Simulation summary

* rutile tin dioxide, (001) in-plane biaxial strain of -3%: DFT-PBE theoretical band gap Eg 1.27 eV [expt.: unstrained SnO2 (rutile, P42/mnm): band gap = 3.5 eV]
* InGaTe2 (P4/mmm): DFT-PBEsol (remark: doubtful) DOS near EF (about ±0.2 eV) 0.451 states/eV per atom, average Fermi velocity 7.934 10⁵ m/s